compound; symmetry; theory; result
EuTaO4; P2/c; r2SCAN; "n(O 2p) per atom summed over filled states 4.8; occupied O 2p band center relative to the valence band maximum -2.31 eV"
cubic Ba14LiNa14N6; Fm-3m; r2SCAN; "d_NN(Ba–N) 2.45 Å; d_NN(Li–N) 2.62 Å; d_NN(Na–Na) 3.66 Å"
tetragonal AuCu2Sc3; P4/mmm; r2SCAN; incompressibility 102 GPa
monoclinic GaY4AsSe2; P2/m; r2SCAN; electronic density of states at the Fermi level N(E_F) 0.20 per eV per atom
tetragonal SnPd15Fe4; P4/mmm; r2SCAN; "n(Fe 3d) per atom summed over filled states 6.3; occupied Fe 3d band center relative to the Fermi level -4.13 eV; n(Pd 4d) per atom summed over filled states 9.3; occupied Pd 4d band center relative to the Fermi level -2.93 eV; n(Sn 5s) per atom summed over filled states 1.4; occupied Sn 5s band center relative to the Fermi level -7.75 eV"
LiH3As2O7; C2/m; r2SCAN; "n(O 2p) per atom summed over filled states 5.0; occupied O 2p band center relative to the valence band maximum -2.42 eV"
orthorhombic GaMn2Sc6; Immm; r2SCAN; "n(Ga 4p) per atom summed over filled states 3.0; occupied Ga 4p band center relative to the Fermi level -1.96 eV"
monoclinic RuCoTe4; P21/c; r2SCAN; electronic density of states at the Fermi level N(E_F) 0.32 per eV per atom
tetragonal CoKO2; I-42d; r2SCAN+U; "electron DOS effective mass 2.0 m₀; CB effective density of states at 300 K 7.1e+19 cm^-3; energy of the next same-spin conduction band above the lowest conduction band 0.91 eV; hole effective mass 5.3 m₀; density-of-states mass m_d* for holes 4.7 m₀; effective valence band density of states (300 K) 2.6e+20 cm^-3"
Ag2Sc2SnS6; C2/m; HSE06; "computed minimum vertical gap between the valence and conduction bands 1.76 eV; computed band gap in the presence of spin-orbit coupling 1.53 eV; computed minimum vertical band gap in the presence of SOC 1.75 eV"
tetragonal SnLa2O; P4/nmm; r2SCAN+rVV10; "d_NN(La–O) 2.38 Å; d_NN(La–Sn) 3.39 Å"
hexagonal In9Ni2K; P6/mmm; r2SCAN; "ε′(633 nm) -14; imaginary part of the dielectric constant at a wavelength of 633 nm 27"
orthorhombic Sn7NiLa3; Amm2; r2SCAN; "elastic constant C44 34.6 GPa; elastic constant C55 31.0 GPa; elastic constant C66 49.4 GPa"
PtGe; C2/m; r2SCAN; "absorptive part of the interband relative permittivity at 0.5 eV 26; absorptive part of the interband relative permittivity at 0.75 eV 26; absorptive part of the interband relative permittivity at 1 eV 26; absorptive part of the interband relative permittivity at 1.25 eV 27; absorptive part of the interband relative permittivity at 1.5 eV 22; absorptive part of the interband relative permittivity at 2 eV 18"
tetragonal Ag4SiP8; I41/a; r2SCAN; "band-gap shift per unit pressure 11.4 meV/GPa; computed band gap volume deformation potential -0.91 eV; computed V(∂E_g^dir/∂V) -1.37 eV; B 80.0 GPa"
monoclinic ZnCuF4; C2/c; r2SCAN; CBM effective mass 26.00 m₀